Calculated properties

r²SCAN run on tetragonal Ca4Sr4Ba (I4/mmm), substitutional La on the Sr site, substitution level 1/12 finished: DOS within ~0.4 eV of EF = 1.286 states/eV per atom
r²SCAN run on tetragonal TiSc2As3(110) surface (I4/mmm), 8.0 Å slab finished: surface formation energy = 0.66 J/m^2
HSE06+D3 run on monoclinic Ga5InSe5S (Cm), sheet, 2L finished: calculated band gap = 2.39 eV
r²SCAN run on monoclinic Bi3Sc6TeS2 (C2/m) finished: average distance from Te to its 6 nearest neighbors = 2.910 Å, average distance from S to its 6 nearest neighbors = 2.689 Å